Calculated properties

Crystal & Symmetry & System & Functional & Remark & Result \\
\hline
a 5-atom Sb cluster on hydroxylated monoclinic HfO2(-111), with 2.3 terminal OH and 2.3 bridging OH per nm² & - & unreacted with the surface & rev-vdW-DF2 & the same calculation in r2SCAN+rVV10 missed its lab check & energy of the heaped or upright form relative to the flat-lying form -1.62 eV \\
rhombohedral LaAlO$_{3}$ & - & H$_\text{i}$-Mg$_\text{Al}$, charge 0, atom: O with 1 Al at 1.84 Å, 1 Mg at 2.00 Å and 4 La at 2.54 to 2.87 Å, 2.0 Å from the defect & r2SCAN ΔSCF & such values missed their lab check & O 1s core-level shift relative to the perfect crystal -0.40 eV; initial-state O 1s binding-energy shift with respect to the pristine crystal -0.37 eV; final-state term of the O 1s CLS (referenced to the defect-free bulk) -0.03 eV \\
amorphous Ga-Zn oxide (Ga:Zn = 1:1) & - & Zn atom (bonded to 3 O and 1 H; to 4 O without the defect; 1.83 Å from the defect) at an O vacancy holding one H (charge +1; as H on metal; the missing O was bonded to 1 Ga and 3 Zn; nearest metals Zn at 1.9 Å, Zn at 1.9 Å, Ga at 2.0 Å, Zn at 2.4 Å and Zn at 3.7 Å) & HSE06 on r2SCAN geometries & such values missed their lab check; a learned potential made the glass & ⁶⁷Zn quadrupole coupling constant (C_Q) 25.0 MHz \\
C1 W1 & P$\bar{6}$m2 & decohesion between adjacent (01$\bar{1}$2) planes, WC-type structure, with a stepped cut in a cell of 5.79 × 5.82 Å & r2SCAN+rVV10 on r2SCAN geometries & not checked against measurements; r2SCAN probably overstates the clean faces' magnetism & relaxed work of separation W$_{sep}$ for the lowest-energy structure found with r2SCAN (both surfaces combined) 8.87 J/m^2 \\
clean ($\bar{1}$11)-oriented monoclinic ZrO$_{2}$ surface & - & surface Zr atom (bonded to 6 O, and to O of the adsorbate; 1.3 Å below the adsorbate-free surface's top heavy atom) beside intact adsorbed H2O2, coverage 0.75 per nm² & r2SCAN on r2SCAN+rVV10 geometries & at best metastable, as a reacted form is lower & atoms-in-molecules (AIM) charge on Zr in the ground state 2.65 e; Bader charge of Zr with the core hole (hole charge included) 2.68 e \\
free-standing wurtzite (P6_3mc) ZnO(0001) slab with 10 cation layers & - & 2×2 cell, with 1 × (O²⁻ added on the positive face and O²⁻ taken off on the negative face) per 36 Å² cell & r2SCAN+rVV10 & not checked against measurements; the relaxation didn't fully converge & interlayer spacing between cation layers 7 and 8 (numbered from the positively polarized surface) 2.608 Å; interlayer spacing between cation layers 8 and 9 (numbered from the positively polarized surface) 2.606 Å; interlayer spacing between cation layers 9 and 10 (numbered from the positively polarized surface) 2.604 Å \\
rhombohedral Sb$_{2}$Te$_{3}$ & - & C$_\text{Sb}$ & HSE06 & an unsure finite-size correction; a charge may not be stable; this method missed its lab check on levels & zero-phonon line energy E$_{ZPL}$ for capture of a hole by the defect with charge -1 0.30 eV; emission maximum assuming radiative hole capture by a center of charge -1 0.20 eV; full width at half maximum of the emission band at 300 K for hole capture at charge -1 0.16 eV \\
Bi1 Sb1 Te3 & P2/m & Be$_\text{Sb}$, an ordered alloy & HSE06 + a hydrogenic model with r2SCAN's band mass & an unsure finite-size correction; spin-orbit coupling matters here, and is left out; this method missed its lab check & (0/−) thermodynamic transition level above the valence band edge 0.00 eV; (0/−) thermodynamic transition level below the conduction band edge 0.63 eV \\
LiNbO3-type LiTaO$_{3}$ & - & Pt$_\text{Li}$ & HSE06 & spin-orbit coupling matters here, and is left out; less sure for a partly filled d or f shell; a charge may not be stable; the carriers may be the host's own; the host's gap is unsure & (5+/4+) thermodynamic transition level above the valence band edge 0.38 eV; (5+/4+) thermodynamic transition level below the conduction band edge 5.05 eV \\
SiH$_{3}$SiH$_{2}$SiH$_{2}$/HfSi(210) (Si termination, lattice parameters b < c < a) & - & - & r2SCAN+rVV10//rev-vdW-DF2 & the same calculation in rev-vdW-DF2 missed its lab check; an adsorbate has partly split & formation energy relative to SiH$_{4}$(g) and H$_{2}$(g) -2.45 eV \\
GaF$_{3}$(01$\bar{1}$2) (5-fold-coordinated site) & - & reaction GaBr* + 2 F* → Ga vacancy + GaF2Br(g) at a top Ga atom (originally bonded to 5 F), 2.01 nm² cell & RPBE//r2SCAN+rVV10 & not checked against measurements; a state may be metastable & energy change on desorption of the etch product 1.71 eV \\
solid W(C14H25N2)2O2 (C14H25N2 has SMILES CC(=NC1CCCCC1)[N-]C1CCCCC1) & - & molecular crystal, space group Pna21, 4 formula units per primitive cell, hypothetical packing copied from the Mo analogue & r2SCAN-D4//rev-vdW-DF2 & the same calculation in rev-vdW-DF2 missed its lab check on differences between like compounds & static-lattice sublimation energy 163.3 kJ mol⁻¹; ΔH$_{subl}$ at 298 K (est., static energy less 2RT) 158.3 kJ mol⁻¹; ΔE$_{disp}$ (D4 part of the static sublimation energy) 113.3 kJ mol⁻¹ \\
amorphous indium gallium zinc oxide with an atomic ratio of In:Ga:Zn = 1:1:2 & - & O atom (neighbours Zn at 1.97 Å (which has 4 O), Zn at 2.07 Å (5 O), In at 2.13 Å (6 O), In at 2.29 Å (6 O)), defect-free, quenched sample 8, 1 eV broadening, energy scale calibrated to ZnO's measured peak & LAK with a full core hole on r2SCAN geometries & such values missed their lab check; a learned potential made the glass & O K-edge absorption onset at a cross section of 0.25 Mb 531.70 eV; centroid energy of the O K-edge absorption spectrum between 528 and 548 eV 538.23 eV; photon energy of the 1st of 3 absorption maxima at the oxygen K edge 533.4 eV; position of the 2nd of 3 oxygen K-edge absorption peaks 537.4 eV; photon energy at the 3rd of 3 O K-edge absorption maxima 546.3 eV \\
amorphous In-Ga-Zn oxide (In:Ga:Zn = 2:3:1) & - & O atom (neighbours Ga at 1.86 Å (which has 5 O), Ga at 1.87 Å (4 O), Ga at 1.93 Å (5 O)), defect-free, quenched sample 4, 1 eV broadening, energy scale calibrated to ZnO's measured peak & r2SCAN with a full core hole & such values missed their lab check; a learned potential made the glass & O K-edge absorption onset at a cross section of 0.25 Mb 533.42 eV; centroid energy of the O K-edge absorption spectrum between 528 and 548 eV 538.56 eV; photon energy of the 1st of 2 absorption maxima at the oxygen K edge 536.1 eV; position of the 2nd of 2 oxygen K-edge absorption peaks 542.6 eV \\
SiCl$_{3}$ adsorbed on Si-terminated PtSi(011) (b < a < c) precovered with 5.1 Cl nm⁻² & - & 1.58 nm² cell & rev-vdW-DF2 & the surface itself rearranges; the layer rearranges into a higher form than its reference, and a lower one may exist & sum of net atomic Bader charges over the adsorbate -0.07 e; change in surface work function after adsorption 0.06 eV; ω$_{max}$ of the adsorbate (harmonic) 559 cm-1 \\
initially clean Cu(111) after adsorption of 18.2 Br atoms per nm² & - & reaction Br(g) → Br(surface), 0.66 nm² cell & RPBE//r2SCAN+rVV10 & r2SCAN+rVV10 missed its lab check; a lower structure may exist; a rebuilt layer, which a real surface needn't reach & avg. reaction energy, zero to current coverage -1.67 eV \\